crystal; space group; system; theory; In nearest-neighbour distance at the dislocation core (q = -1) [angstrom]; Löwdin charge on In at the dislocation core in charge state -1 [e]; core-centre distance of the minimum-energy site, charge -1 [angstrom]; excess Voronoi volume, in the undecorated dislocation core, of the lowest-energy site for defect charge -1 [%]
cubic Ge; Fd-3m; substitutional In on the Ge site at the 90° Shockley partial dislocation, Burgers vector 1/6⟨112⟩, line along ⟨110⟩, glide plane (111), core structure: glide set, with the double-period reconstruction, one defect per 16.1 Å of line; r2SCAN meta-GGA; 2.59; 0.06; 4.2; 7.2